Crystal  Space group  System  Method  Result
Pt3Cu5  R-3m, no. 166  -  r2SCAN meta-GGA  a 5.367 Å; cell length c 12.67 Å
ScFeCo2Sb2  Pmn21, no. 31  Pt replacing Fe, 1 of 4 replaced  PBEsol+DMFT  long-time d-shell moment in the paramagnet (maximum over sites) 2.574 Bohr magnetons; max. d-shell μ_inst 2.776 Bohr magnetons